Simulation summary

| compound | space group | case | functional | remark | result | measured |
|---|---|---|---|---|---|---|
| Sc3In2N5 | I4/mmm, tetragonal | (001) in-plane biaxial strain of +1.5%, no out-of-plane cell relaxation | PET-MAD-S 1.6 (machine-learned potential) | - | lowest optical phonon at the zone centre (negative if imaginary) 111.1 cm⁻¹ | - |
| GaVC2 | Cm, monoclinic | - | PET-OMAD-S (machine-learned potential) | - | lowest optical phonon at the zone centre (negative if imaginary) 74.45 cm⁻¹ | - |
| MgCd | Fd-3m | - | PET-OMat-S (machine-learned potential) | - | lowest optical phonon at the zone centre (negative if imaginary) 85.02 cm⁻¹ | - |
| MgZnCl4 | Cmmm, orthorhombic | - | SevenNet-0 (machine-learned potential) | - | lowest optical phonon at the zone centre (negative if imaginary) 28.46 cm⁻¹ | - |
| RuSi2 | Fm-3m, cubic | - | PET-OMat-S (machine-learned potential) | - | lowest optical phonon at the zone centre (negative if imaginary) 270.6 cm⁻¹ | - |
| ZnPb3O4 | I4mm, tetragonal | - | r2SCAN+rVV10 | - | lowest optical phonon at the zone centre (negative if imaginary) 66.56 cm⁻¹ | - |
| In4PAs3 | P-43m, cubic | under uniaxial strain of +1.6% in the [111] direction, other dimensions fixed | GFN1-xTB (tight binding) | - | lowest optical phonon at the zone centre (negative if imaginary) 26.55 cm⁻¹ | - |
| GaAlN2 | P3m1 | - | PBE+rVV10L | - | lowest optical phonon at the zone centre (negative if imaginary) 181.1 cm⁻¹ | - |
| Li2Sr | Fd-3m | - | DFT (LDA) | - | lowest optical phonon at the zone centre (negative if imaginary) 103.2 cm⁻¹ | - |
| MgCu2-type SrAl2 | Fd-3m | - | optB88-vdW | - | lowest optical phonon at the zone centre (negative if imaginary) 129.4 cm⁻¹ | - |
| BAlN2 | P3m1, trigonal | - | DFT (PBEsol) | - | lowest optical phonon at the zone centre (negative if imaginary) 301.7 cm⁻¹; mean electronic relative permittivity 4.936; long-wavelength refractive index (mean over directions) 2.222; birefringence (extraordinary less ordinary index) 0.004 | - |
| GaAl2P3 | P3m1, trigonal | - | GFN1-xTB (tight binding) | - | lowest optical phonon at the zone centre (negative if imaginary) 73.56 cm⁻¹ | - |
| CdMnSe2 | P3m1 | - | DFT (PBE) | not the ground state | lowest optical phonon at the zone centre (negative if imaginary) 42.80 cm⁻¹ | - |
| CdHg3STe3 | Pmm2, orthorhombic | - | DFT (r2SCAN) | - | lowest optical phonon at the zone centre (negative if imaginary) 15.61 cm⁻¹ | - |
| RuSb4 | P21/c, monoclinic | - | PET-MAD-S 1.6 (machine-learned potential) | - | lowest optical phonon at the zone centre (negative if imaginary) 70.66 cm⁻¹ | - |
| SiTe2 | Ibam, orthorhombic | - | PBE+D3(BJ) | - | lowest optical phonon at the zone centre (negative if imaginary) 51.83 cm⁻¹ | - |
| Ta2NbWC4 | R3m, rhombohedral | - | PET-MAD-S 1.6 (machine-learned potential) | - | lowest optical phonon at the zone centre (negative if imaginary) 65.12 cm⁻¹ | - |
| RuSi | P213, cubic | lattice fixed to that of CoSi | DFT (PBE) | - | lowest optical phonon at the zone centre (negative if imaginary) 204.3 cm⁻¹ | - |
| Ti2CoCu | P4mm, tetragonal | - | PET-OMat-S (machine-learned potential) | - | lowest optical phonon at the zone centre (negative if imaginary) 166.6 cm⁻¹ | - |
| HfZrSi2O8 | I-4m2, tetragonal | under an applied pressure of 6 GPa | DFT (PBEsol) | - | lowest optical phonon at the zone centre (negative if imaginary) 108.0 cm⁻¹ | - |
| TaNbC2 | Pmma, orthorhombic | - | SevenNet-l3i5 (machine-learned potential) | - | lowest optical phonon at the zone centre (negative if imaginary) 127.0 cm⁻¹ | - |
| NiSn | Pnma | -2.25% uniaxial strain along [001] | DFT (PBEsol) | - | lowest optical phonon at the zone centre (negative if imaginary) 90.32 cm⁻¹ | - |
| Co2Ni2GeSi3 | Pm, monoclinic | - | SevenNet-0 (machine-learned potential) | - | lowest optical phonon at the zone centre (negative if imaginary) 117.1 cm⁻¹ | - |
| Sc5AlN6 | P2/m, monoclinic | - | PET-MAD-S 1.6 (machine-learned potential) | - | lowest optical phonon at the zone centre (negative if imaginary) 174.1 cm⁻¹ | - |
| C | - | ultrathin sheet, uniaxial strain of +2.4% in the sheet plane, transverse to the shortest primitive vector | DFT (PBE) | - | lowest optical phonon at the zone centre (negative if imaginary) 870.7 cm⁻¹ | - |
| hexagonal close-packed Ni | - | +1.6% axial strain in the [1-100] direction | DFT (r2SCAN) | - | lowest optical phonon at the zone centre (negative if imaginary) 106.7 cm⁻¹ | - |
| Y2O3 | P-3m1, trigonal | lattice fixed to that of La2O3 | DFT (PBEsol) | - | lowest optical phonon at the zone centre (negative if imaginary) -71.53 cm⁻¹; mean electronic relative permittivity 4.498; long-wavelength refractive index (mean over directions) 2.121; birefringence (extraordinary less ordinary index) -0.008 | unstrained Y2O3 (Ia-3): electronic permittivity = 3.64, refractive index = 1.92 (average index) |
| HfSSe | - | ultrathin sheet | DFT (PBE) | - | lowest optical phonon at the zone centre (negative if imaginary) 104.4 cm⁻¹ | - |
| MgGeZnO3 | P3m1, trigonal | lattice fixed to that of MgCdZnO3 | DFT (PBEsol) | - | lowest optical phonon at the zone centre (negative if imaginary) -43.48 cm⁻¹ | - |
| GeSiO4 | Cmmm | - | revPBE+D3(BJ) | - | lowest optical phonon at the zone centre (negative if imaginary) 169.8 cm⁻¹ | - |
| WAl3N2 | Imm2, orthorhombic | - | DFT (PBEsol) | - | lowest optical phonon at the zone centre (negative if imaginary) -118.4 cm⁻¹ | - |
| TiGeO4 | Cmmm, orthorhombic | - | DFT (PBEsol) | - | lowest optical phonon at the zone centre (negative if imaginary) 98.90 cm⁻¹ | - |